Calculated properties

With r²SCAN+rVV10, we obtain for monoclinic ZnSnSbP (space group Cc) a calculated aV (lowest direct gap) of -5.12 eV and a bulk modulus of elasticity of 61.4 GPa.
With r²SCAN+rVV10, we obtain for hexagonal CsYbS₂ (space group P6₃/mmc) an occupation n_5p per Cs atom of 5.9, an occupied Cs 5p band centre relative to EF of -8.28 eV, an occupation n_5d per Yb atom of 1.9, an occupation n_4f per Yb atom of 13.2, an occupied Yb 4f band centre relative to EF of -1.72 eV and an occupation n_3p per S atom of 4.9.